Simulation summary

Q: What does r2SCAN+rVV10 give for the ligand transfer O* + NbCl5 → O-NbCl4* + Cl*, which hands Cl to a top Al atom (originally bonded to 3 O) on bare amorphous Al2O3 (1.11 nm² cell) (remark: one patch of a glass that a learned potential made)?
A: The Cl-Al distance at the transition state (a bond that the reaction forms) is 2.14 Å, the Nb-O distance at the transition state (a bond that the reaction forms) is 2.73 Å, the Nb-Cl distance at the transition state (a bond that the reaction breaks) is 3.38 Å and the lower bound on the transition state's imaginary frequency is 43 cm-1.